{"formula": "cubic F₃NiTl", "sg": "#221", "case": "on the lattice of TlPdF3", "xc": "r²SCAN", "Poisson's ratio (Hill)": 0.264, "longitudinal wave velocity of the polycrystalline aggregate [km/s]": 3.419, "transverse acoustic velocity v_T in polycrystalline form [km/s]": 1.937, "Debye temperature from elastic wave velocities [K]": 256.6}
{"formula": "orthorhombic NiPtZr₂", "sg": "#38", "xc": "r²SCAN", "volume per atom [A^3/atom]": 18}
{"formula": "tetragonal Ge₂HfO₈Zr", "sg": "#111", "xc": "SevenNet-l3i5 (machine-learned potential)", "E_form [eV atom⁻¹]": -2.3}
{"formula": "monoclinic Cs₂H₂Te", "sg": "#15", "case": "+2% biaxial strain in the (010) plane, other dimensions held", "xc": "HSE06", "mean distance to the closest neighbouring atom [angstrom]": 2.560, "min. Cs–1NN distance [angstrom]": 3.703, "longest Cs bond length in the first coordination shell [angstrom]": 4.671}
{"formula": "RhPd", "sg": "I41/amd", "case": "+3% uniaxial strain along [001], other dimensions held", "xc": "PBEsol+DMFT", "computed VBM–CBM gap [eV]": 0.0}
{"formula": "Na3Mn2BiO6", "sg": "C2", "xc": "WC", "largest single-site spin moment (m_max) [μB]": 3.465}
{"formula": "ScRhH6", "sg": "R-3m", "xc": "MS0", "volume per atom [A^3/atom]": 7}
{"formula": "orthorhombic GaLaPdSi", "sg": "#63", "xc": "r²SCAN", "compression modulus [GPa]": 97}
{"formula": "cubic BaO₃Tl", "sg": "#221", "xc": "PBEsol", "volume per atom [A^3/atom]": 16}
{"formula": "tetragonal GaInLi₂S₄", "sg": "#121", "xc": "PBEsol", "volume per atom [A^3/atom]": 21}
{"formula": "orthorhombic Al₂GaPd₃Zr₃", "sg": "#38", "xc": "PBEsol+DMFT", "largest long-lived d-shell local moment in the paramagnetic state [μB]": 0.022, "maximum equal-time d-shell moment [μB]": 0.839, "quasiparticle mass enhancement factor m*/m_b": 1.007}
{"formula": "cubic B₆Mg₃Ni₂₀", "sg": "#225", "xc": "PBE", "largest single-site spin moment (m_max) [μB]": 0.000}